Calculated properties

a-SiO2 surface, OH coverage 4.1 nm⁻², etch step (*O)SiF3 + HF(g) + HF(g) → *OH + HF(g) + SiF4(g) (HF breaking the last Si-O back bond, with a second HF as the proton's relay; once the site has reacted with 2 HF), starting geometry around one Si atom: Si-F bonds of 1.57, 1.57 and 1.57 Å, Si-O bond of 1.59 Å, in a cell of 1.45 nm² | transition-state theory on r2SCAN+rVV10 (remark: this method missed its lab check on barriers; a higher saddle may lie on the way; a lower path may exist; one patch of a glass that a learned potential made; one site of one small amorphous model; the surface is metastable, as it has a lower form) | log10 of the rate constant (s⁻¹) from the adsorbed state at 25 °C: -8.3 | log10 of the rate constant (s⁻¹) from the adsorbed state at 250 °C: 0.2 | log10 of the rate constant (s⁻¹) from the adsorbed state at 600 °C: 4.7
Al2O3/In0.5Ga0.5As(001) with the substrate ending in a cation plane, O atom (bonded to 2 Al at 1.73 to 1.82 Å with an angle of 134°; 2.7 Å into the amorphous Al2O3 from the interface) in a stack | r2SCAN ΔSCF on HSE06 geometries (remark: atoms' shifts narrowly missed their lab check; one small model of the interface; the alloy is an ordered stand-in) | ΔBE(O 1s) vs. the amorphous Al2O3 interior mean: -1.38 eV
the reaction WCl6* + AlH2* → WCl5* + AlH2Cl* on W(110) | optB88-vdW//rev-vdW-DF2 (remark: this method puts whole depositions too far uphill) | reaction energy with each species adsorbed separately: -3.80 eV
gaseous Ru(CO)4(OH2) | ωB97M-V//PBE0-D3(BJ) | spin multiplicity 2S+1 of the electronic ground state: 1
amorphous multicomponent oxide with In, Ga and Zn cations in a mole ratio of 3:1:2, O atom (bonded to 3 In and 1 Zn; 3.06 Å from the defect) at an O vacancy (charge +2; the missing O was bonded to 3 In and 1 Ga; nearest metals Ga at 2.2 Å, In at 2.3 Å, In at 2.4 Å, In at 2.5 Å and Zn at 3.2 Å) | r²SCAN (remark: not checked against measurements; a learned potential made the glass; without the cell's charged background, about 0.2 eV higher per unit of positive charge; with the core hole its sign may differ) | initial-state chemical shift of the O 1s binding energy from its mean in the defect-free film: 0.57 eV | initial-state contribution to the O 1s binding energy shift, referenced to the same atom with no defect present: 0.28 eV
wurtzite AlN with La on 33.3% of the cation sites, (0001) film at +1% biaxial strain, one quasi-random Al32La16N48 cell, single domain | r2SCAN+rVV10 (remark: this method missed its lab check) | d33,f along the film normal: 5.38 pm/V
pristine Mo(110) surface, reaction W(CO)6 → W(CO)5* + CO* (dissociative adsorption), 1.12 nm² slab cell | r2SCAN+rVV10 (remark: this method missed its lab check on barriers) | ΔE‡ (from the adsorbed state): 0.07 eV | saddle-point energy relative to the separated reactants: -5.24 eV | reverse barrier: 0.52 eV
SiHCH2CHCH2* → CH2CHCH2* + SiH* step on Si-terminated RhSi(011), MnP prototype, with b < a < c | RPBE//rev-vdW-DF2 | Ea from the adsorbed reactant: 0.23 eV